formula, symmetry, system, theory, formation energy with Fermi level at valence band top (charge +2) [eV], formation energy with Fermi level at valence band top (charge 0) [eV]
Sr7ZrB6O18, R-3, "Zr-on-Sr antisite defect, 3a site (0, 0, 0), most favorable growth conditions for the defect", r2SCAN with HSE06 band edges, -6.88, 3.04